At the r2SCAN+rVV10 level, W2Mo2Se3Te5 (Cm, No. 8) shows a d_min(Mo–first shell) of 2.550 Å and a longest Mo bond length in the first coordination shell of 2.723 Å.

According to r2SCAN+rVV10, Nb2MoReTe8 (P3m1) has a magnetization M of 0.17 μ_B/atom.

At the DFT-r2SCAN level, Ba2WGaO6 (Fm-3m, No. 225) shows a DOS within ~0.2 eV of EF of 0.657 states/eV per atom, an arithmetic mean of the Voigt and Reuss shear moduli of 87.10 GPa, a polycrystalline Young's modulus (Hill) of 224.4 GPa, an elastic stiffness c11 of 264.8 GPa, an elastic stiffness c12 of 132.4 GPa and an elastic stiffness c44 of 104.7 GPa.

According to HISS, CaFeIrGe2 (I-4m2, No. 119) (+1.5% equibiaxial strain in (100)) has a calculated bandgap energy of 0.00 eV.

At the DFT-HSE06 level, MgCu2HfSe4 (I-4, No. 82) shows a calculated bandgap energy of 2.56 eV.

At the DFT (LDA) level, Sr2Se3 (P-1, No. 2) (remark: without LO-TO splitting) shows a highest phonon wavenumber at q = 0 (without LO–TO splitting) of 174 1/cm.

According to DFT-PBEsol, Ti5TeS3 (Cm, No. 8) (with the lattice vectors of Zr5TeS3) (remark: doubtful: a control may not isolate what it is meant to, or may not be quite as described) has a DOS within ~0.2 eV of EF of 0.767 states/eV per atom.

At the DFT-PBEsol level, Li2PbGeS3Se (Cm, No. 8) shows a ΔEf of -0.81 eV per atom.

At the PET-OMat-S (machine-learned potential) level, TiTaCo5Pt (Pmm2, No. 25) shows an arithmetic mean of the Voigt and Reuss shear moduli of 115.7 GPa, a polycrystalline Young's modulus (Hill) of 290.6 GPa, a ν_VRH of 0.255, a polycrystalline longitudinal sound velocity of 5.413 km/s, a polycrystalline transverse sound velocity of 3.103 km/s and an elastic-constant Debye temperature TD of 443.3 K.

According to r2SCAN+D3(BJ), C9H10P2 (P21) (remark: doubtful) has a mh* (harmonic average over directions) of 5.457 m_e.

According to WC, Ga7P2As3Sb2 (Cm) has an average volume per atom of 23.7 Å3/atom.

According to DFT-r2SCAN, Gd3Se2F4 (I4/mmm) (on the lattice of Gd3S2F4) (remark: doubtful: the run may have ended in a false, metastable or unconverged electronic or spin state) has a magnetization M of 2.28 μ_B/atom.